First-principles data

(Ge2O)≡Sb in place of (Ge2O)≡Ge• near the Al2O3/Ge(001) interface, top interface Al2O3/Ge(001), no. 1, 0.8 Å on the Ge side by HISS (remark: one site in one model; shallow levels aren't counted) → preferred charge state for a Fermi level at the Ge valence-band edge 0.00 e, equilibrium defect charge for the Fermi level at EC of Ge -1 e